DFT results

C6 Nb3 Si2 W1 (#156), gallium incorporated on the silicon sublattice (site 1 of 2), 1 in 6; r²SCAN; lattice parameter a: 3.258 Å; cell parameter along the c axis: 16.75 Å; average nearest-neighbor distance at the 4-coordinate dopant site: 2.114 Å; volume change per atom: 0.941 %